Calculated properties

C40 TiSi2, Cd substitutional on Si, with 5.56% cadmium by r2SCAN+SOC → density of states within about 0.4 eV of the Fermi level 0.467 states/eV per atom
Hf2N2O (No. 139), P substitutional on O, on 1 of 5 sublattice sites by HSE06 → calculated widest gap near the Fermi level 1.138 eV, calculated gap between filled and empty levels 0.882 eV, net spin moment of the cell 1 μB, largest spin moment on one atom 0.341 μB
Cs4OBr2 (I4/mmm) by PBEsol → volume 41.8 Å³/atom
SnPtMg2 (No. 194) by rMS-RPBEl → density of states within about 0.2 eV of the Fermi level 0.210 states/eV per atom
Y8C3NSe4 (R-3m) by PBEsol → density of states within about 0.4 eV of the Fermi level 0.163 states/eV per atom, shear modulus (Hill average) 74.82 GPa, Young's modulus (Hill average) 182.6 GPa, elastic constant C11 204.5 GPa, elastic constant C12 59.18 GPa, elastic constant C13 62.94 GPa
NbSe4 (No. 15) by optB88-vdW → density of states within about 0.4 eV of the Fermi level 0.276 states/eV per atom
Al3GaGe2O10 (Pnn2) by r2SCAN → calculated band gap 4.16 eV
Ba2ZnAl7 (P-4m2), Y substituting for Ba, 1 in 8 by vdW-DF-cx → density of states within about 0.4 eV of the Fermi level 0.292 states/eV per atom